First-principles data

spinel Co2MgO4 was studied in r²SCAN+U, where its shear modulus equals 86 GPa and its Young's modulus equals 228 GPa.
tetragonal AgGaS2 was studied in r2SCAN meta-GGA, where its shear modulus equals 20 GPa and its Young's modulus equals 55 GPa. Measurements on it find a shear modulus of 19 GPa and a Young's modulus of 52 GPa.
Fe6GaAl [Cmmm] was studied in r2SCAN meta-GGA, where its shear modulus equals 55 GPa and its Young's modulus equals 149 GPa.
Within r²SCAN+rVV10, Cs2MnSnTe4 [Fddd, orthorhombic] is found to have a shear modulus of 6 GPa and a Young's modulus of 16 GPa.